DFT results

When Ti2Ga3(210) surface (space group P4/m) is calculated with r2SCAN, the work function is 4.30 eV. When Hf2CuGe4(101) surface (space group Cmcm) is calculated with r2SCAN, the work function is 4.29 eV. When Hf2Ni7(13-1) surface (space group C2/m) (spin polarisation off) is calculated with r2SCAN, the work function is 4.21 eV. When alpha-Ti2Se(010) surface is calculated with r²SCAN+rVV10, the work function is 4.05 eV. When Ni7PdSi8(-111) surface (space group P-1) (spin polarisation off) is calculated with r2SCAN, the work function is 4.60 eV. We ran PBEsol on TaGe(201) surface (space group P213) and found that its work function is 4.38 eV. When Y3SiN2(001) surface (space group Pmmn) is calculated with r²SCAN+rVV10, the work function is 2.75 eV. We ran r2SCAN on Ti3Al2O(310) surface (space group P4132) and found that its work function is 4.04 eV. When V3Ru4Si(02-21) surface (space group R-3m) is calculated with r2SCAN, the work function is 4.24 eV. When Y2In(011) surface (space group Pnma) is calculated with r2SCAN, the work function is 3.23 eV. We ran RPBE on the (001) surface of In3Te (space group Imma) and found that its work function is 3.67 eV. We ran r²SCAN+rVV10 on Na2Ba2Mg15(10-11) surface (space group R-3m) and found that its work function is 3.25 eV. When CrB-type MoB(130) surface is calculated with r2SCAN, the work function is 4.71 eV. When ScPd7Si2(105) surface (space group I4/mmm) is calculated with r2SCAN, the work function is 4.33 eV. We ran PBEsol on Ta5NbC4(11-1) surface (space group C2/m) and found that its work function is 3.63 eV. We ran r2SCAN on monoclinic Ta6S(100) surface and found that its work function is 3.82 eV.